LaCoAl₆ (space group P4/mmm, No. 123) by r²SCAN -> ε2 at 0.5 eV excluding the intraband (Drude) term 71, ε2 at 0.75 eV excluding the intraband (Drude) term 40, ε2 at 1 eV excluding the intraband (Drude) term 25, ε2 at 1.25 eV excluding the intraband (Drude) term 21, ε2 at 1.5 eV excluding the intraband (Drude) term 22, ε2 at 2 eV excluding the intraband (Drude) term 24
Pt₃Ga₄ (space group C2/m, No. 12) by r²SCAN -> ε2 at 3 eV excluding the intraband (Drude) term 13, ε2 at 5 eV excluding the intraband (Drude) term 7.5
Yb2Ge (space group Pnma) by r²SCAN -> ε2 at 3 eV excluding the intraband (Drude) term 13, ε2 at 5 eV excluding the intraband (Drude) term 6.6
Ru₂ZrGa (space group P4/mmm, No. 123) by r²SCAN -> ε2 at 0.5 eV excluding the intraband (Drude) term 33, ε2 at 0.75 eV excluding the intraband (Drude) term 18, ε2 at 1 eV excluding the intraband (Drude) term 7.7, ε2 at 1.25 eV excluding the intraband (Drude) term 9.7, ε2 at 1.5 eV excluding the intraband (Drude) term 12, ε2 at 2 eV excluding the intraband (Drude) term 20
Zr₄In₂CO (space group P-3m1, No. 164) by r²SCAN -> ε2 at 3 eV excluding the intraband (Drude) term 11, ε2 at 5 eV excluding the intraband (Drude) term 11
Ag₃ZnAl₆ (space group P-3m1, No. 164) by r²SCAN -> ε2 at 3 eV excluding the intraband (Drude) term 9.8, ε2 at 5 eV excluding the intraband (Drude) term 2.3
Hf₂NbFe (space group P4/mmm, No. 123) by r²SCAN -> ε2 at 3 eV excluding the intraband (Drude) term 17, ε2 at 5 eV excluding the intraband (Drude) term 12
Ag₃Au₂Zn₈ (space group R-3m, No. 166) by r²SCAN -> ε2 at 0.5 eV excluding the intraband (Drude) term 84, ε2 at 0.75 eV excluding the intraband (Drude) term 51, ε2 at 1 eV excluding the intraband (Drude) term 39, ε2 at 1.25 eV excluding the intraband (Drude) term 33, ε2 at 1.5 eV excluding the intraband (Drude) term 39, ε2 at 2 eV excluding the intraband (Drude) term 24
Y4CuSn8 (space group Pmm2) by r²SCAN -> ε2 at 0.5 eV excluding the intraband (Drude) term 73, ε2 at 0.75 eV excluding the intraband (Drude) term 46, ε2 at 1 eV excluding the intraband (Drude) term 33, ε2 at 1.25 eV excluding the intraband (Drude) term 33, ε2 at 1.5 eV excluding the intraband (Drude) term 24, ε2 at 2 eV excluding the intraband (Drude) term 20
C14 LaOs₂ by r²SCAN -> ε2 at 0.5 eV excluding the intraband (Drude) term 57, ε2 at 0.75 eV excluding the intraband (Drude) term 72, ε2 at 1 eV excluding the intraband (Drude) term 57, ε2 at 1.25 eV excluding the intraband (Drude) term 46, ε2 at 1.5 eV excluding the intraband (Drude) term 41, ε2 at 2 eV excluding the intraband (Drude) term 32
AgPtO₃ (space group R-3, No. 148) by r²SCAN -> ε2 at 3 eV excluding the intraband (Drude) term 5.9, ε2 at 5 eV excluding the intraband (Drude) term 4.7
Ti₃Mn₃GeSi₂ (space group P-62m, No. 189) by r²SCAN -> ε2 at 0.5 eV excluding the intraband (Drude) term 36, ε2 at 0.75 eV excluding the intraband (Drude) term 37, ε2 at 1 eV excluding the intraband (Drude) term 28, ε2 at 1.25 eV excluding the intraband (Drude) term 26, ε2 at 1.5 eV excluding the intraband (Drude) term 26, ε2 at 2 eV excluding the intraband (Drude) term 24
BaNi₂P₄ (space group Fddd, No. 70) by r²SCAN -> ε2 at 3 eV excluding the intraband (Drude) term 12, ε2 at 5 eV excluding the intraband (Drude) term 7.5
Ti2N2F (space group I4/mmm) by r²SCAN -> ε2 at 0.5 eV excluding the intraband (Drude) term 0.92, ε2 at 0.75 eV excluding the intraband (Drude) term 1.3, ε2 at 1 eV excluding the intraband (Drude) term 3.5, ε2 at 1.25 eV excluding the intraband (Drude) term 6.5, ε2 at 1.5 eV excluding the intraband (Drude) term 5.7, ε2 at 2 eV excluding the intraband (Drude) term 3.0
LaMgPt₄Ga₂ (space group R-3m, No. 166) by r²SCAN -> ε2 at 3 eV excluding the intraband (Drude) term 8.4, ε2 at 5 eV excluding the intraband (Drude) term 6.6
SrLaNi₂P₂ (space group P-3m1, No. 164) by r²SCAN -> ε2 at 0.5 eV excluding the intraband (Drude) term 32, ε2 at 0.75 eV excluding the intraband (Drude) term 26, ε2 at 1 eV excluding the intraband (Drude) term 17, ε2 at 1.25 eV excluding the intraband (Drude) term 7.5, ε2 at 1.5 eV excluding the intraband (Drude) term 7.9, ε2 at 2 eV excluding the intraband (Drude) term 13
Rh₆InGa₅ (space group Cmmm, No. 65) by r²SCAN -> ε2 at 3 eV excluding the intraband (Drude) term 12, ε2 at 5 eV excluding the intraband (Drude) term 4.7
YZr₂Cu₆ (space group P6/mmm, No. 191) by r²SCAN -> ε2 at 3 eV excluding the intraband (Drude) term 11, ε2 at 5 eV excluding the intraband (Drude) term 5.7
SrY(BO3)2 (space group R-3) by r²SCAN -> ε2 at 0.5 eV excluding the intraband (Drude) term 0.09, ε2 at 0.75 eV excluding the intraband (Drude) term 0.50, ε2 at 1 eV excluding the intraband (Drude) term 2.6, ε2 at 1.25 eV excluding the intraband (Drude) term 3.6, ε2 at 1.5 eV excluding the intraband (Drude) term 2.7, ε2 at 2 eV excluding the intraband (Drude) term 0.99
Mg₃Rh₂Ga (space group Fd-3m, No. 227) by r²SCAN -> ε2 at 3 eV excluding the intraband (Drude) term 11, ε2 at 5 eV excluding the intraband (Drude) term 5.4
Sr₅Au₂N₂ (space group C2/m, No. 12) by r2SCAN+rVV10 -> ε2 at 0.5 eV excluding the intraband (Drude) term 23, ε2 at 0.75 eV excluding the intraband (Drude) term 14, ε2 at 1 eV excluding the intraband (Drude) term 10, ε2 at 1.25 eV excluding the intraband (Drude) term 10, ε2 at 1.5 eV excluding the intraband (Drude) term 8.0, ε2 at 2 eV excluding the intraband (Drude) term 10
La₂ScIn (space group P4/mmm, No. 123) by r²SCAN -> ε2 at 3 eV excluding the intraband (Drude) term 10, ε2 at 5 eV excluding the intraband (Drude) term 5.5
La₂PdSn₂ (space group C2/m, No. 12) by r²SCAN -> ε2 at 3 eV excluding the intraband (Drude) term 11, ε2 at 5 eV excluding the intraband (Drude) term 8.2
Cu3AsSe2S2 (space group C2) by r²SCAN -> ε2 at 0.5 eV excluding the intraband (Drude) term 24, ε2 at 0.75 eV excluding the intraband (Drude) term 21, ε2 at 1 eV excluding the intraband (Drude) term 12, ε2 at 1.25 eV excluding the intraband (Drude) term 7.9, ε2 at 1.5 eV excluding the intraband (Drude) term 5.8, ε2 at 2 eV excluding the intraband (Drude) term 6.8